the (0001) MoFeP₂ surface in P6₃/mmc was studied in learned potential, on a structure that it relaxed and DFT didn't, where its adsorption energy of C by a learned potential, which relaxed the structure equals 1.80 eV, its adsorption energy of O by a learned potential, which relaxed the structure equals -0.71 eV and its adsorption energy of C less that of O by a learned potential, which relaxed the structure equals 2.51 eV. the (0001) YPt₆B₂ surface in R3̄m was studied in learned potential, on a structure that it relaxed and DFT didn't, where its adsorption energy of C by a learned potential, which relaxed the structure equals 3.53 eV, its adsorption energy of CH3 by a learned potential, which relaxed the structure equals 0.20 eV and its adsorption energy of C less that of CH3 by a learned potential, which relaxed the structure equals 3.33 eV. the (131) Pd₂PtZn₃ surface in Cmmm was studied in learned potential, on a structure that it relaxed and DFT didn't, where its adsorption energy of C by a learned potential, which relaxed the structure equals 4.11 eV, its adsorption energy of CH3 by a learned potential, which relaxed the structure equals 0.71 eV and its adsorption energy of C less that of CH3 by a learned potential, which relaxed the structure equals 3.40 eV. the (110) RhIrGa₂ surface in Fm3̄m was studied in PET-MAD, on a structure that it relaxed and DFT didn't, where its adsorption energy of C by a learned potential, which relaxed the structure equals 2.72 eV, its adsorption energy of CH3 by a learned potential, which relaxed the structure equals 0.22 eV and its adsorption energy of C less that of CH3 by a learned potential, which relaxed the structure equals 2.50 eV. Within PET-MAD, on a structure that it relaxed and DFT didn't, the (001) surface of ThMnGe in P4/nmm is found to have an adsorption energy of C by a learned potential, which relaxed the structure of 2.91 eV. the (100) LaRh₂P₂ surface in P4/nmm was studied in PET-MAD, on a structure that it relaxed and DFT didn't, where its adsorption energy of C by a learned potential, which relaxed the structure equals 2.56 eV, its adsorption energy of CH3 by a learned potential, which relaxed the structure equals 0.23 eV and its adsorption energy of C less that of CH3 by a learned potential, which relaxed the structure equals 2.33 eV. The (110) surface of Pt2B in Pnnm was studied in PET-MAD, on a structure that it relaxed and DFT didn't, where its adsorption energy of C by a learned potential, which relaxed the structure equals 3.04 eV, its adsorption energy of CH3 by a learned potential, which relaxed the structure equals 0.00 eV and its adsorption energy of C less that of CH3 by a learned potential, which relaxed the structure equals 3.04 eV. the (101) MnP-type molybdenum monoarsenide surface was studied in PET-MAD, on a structure that it relaxed and DFT didn't, where its adsorption energy of C by a learned potential, which relaxed the structure equals 2.17 eV, its adsorption energy of O by a learned potential, which relaxed the structure equals -1.12 eV and its adsorption energy of C less that of O by a learned potential, which relaxed the structure equals 3.29 eV.